Task: estimate the optB88-vdW//r²SCAN+rVV10 result for the reaction Hf(NO3)4 → HfN3O10* + NO2* (in which further bonds part too) on clean C54-TiSi2(001) (surface cell area 1.57 nm²) (remark: not checked against measurements; a structure isn't fully relaxed; other bonds change too; the slab has a lower form).
Answer: reaction energy from the separated reactants to the adsorbed products, with the surface annealed -10.09 eV